DFT (LDA) predicts that post-perovskite magnesium metagermanate has an electron effective mass of 0.30 m₀. HSE06+BSE gives Tl2SnF2Cl4 (C2/m) a lowest direct exciton binding energy of 0.945 eV and a 589 nm refractive index with excitonic contributions included of 2.132. DFT-PBEsol predicts that Al1 In1 Mn2 (No. 123) has a V/N of 14.6 Å³/atom. rVV10 gives C2H7N3O2 (No. 2) (at p = 3 GPa) a lowest zone-center optical phonon frequency (negative if imaginary) of 84.59 cm-1. MACE-MPA-0 (machine-learned potential) gives Cd6 Pb1 S2 Te8 Zn3 (No. 1) an E_f of -0.47 eV atom⁻¹. evGW0@PBEsol predicts that C2 N2 S2 Se1 (No. 62) has a calculated bandgap of 4.31 eV. DFT-HSE06 gives Ca1 Cd2 O3 (No. 65) a calculated bandgap of 0.93 eV. MS-B86bl gives Al4 Co1 Ni2 Pt1 (No. 107) a DOS within ~0.2 eV of EF of 0.597 states/eV per atom. PET-OMat-S (machine-learned potential) gives Mg3 Se2 Te2 Zn1 (No. 160) a V/N of 29.5 Å³/atom. PET-MAD-S 1.6 (machine-learned potential) gives Ir2 Mg1 Mo1 (No. 123) a V/N of 14.8 Å³/atom. DFT-r2SCAN predicts that Cd5 Te7 Zn2 (No. 160) has an electron effective mass of 0.10 m₀. DFT-PBEsol predicts that H2 Sn1 Sr3 (No. 63) (remark: without LO-TO splitting) has a highest optical phonon frequency at Γ of 979 cm-1. DFT-PBEsol predicts that Hg3 S4 Zn1 (No. 38) (atomic ordering with Imm2 symmetry) has an energy relative to the P-43m ordering of 11.20 meV atom⁻¹. DFT-HSE06 gives Li2CaPbCl6 (R3) (+3% uniaxial strain along [0001], other dimensions held) (remark: doubtful) a hole effective mass (harmonic mean over directions) of 2.935 m₀. WC predicts that rock-salt CdTe (Fm-3m) (+0.8% uniaxial strain along [001]) has a DOS within ~0.2 eV of EF of 0.493 states/eV per atom and an average band velocity magnitude at EF of 5.587 10⁵ m/s. DFT-r2SCAN predicts that BiNbO4 (Cmc21) (+1% uniaxial strain along [010]) has a maximum distance from Nb to its first-shell neighbors of 2.203 Å and an average Poisson strain of -0.101 %.